Calculated properties

formula  symmetry  case  theory  remark  Eb (positive if bound) [eV]
Cu  Fm-3m  interstitial N paired with Zn substituting for Cu, 108-site supercell, pair separation 1.99 Å, 4 common host neighbors, N coordinated by 5 Cu  RPBE on rescaled r2SCAN geometries  not checked against measurements  -0.065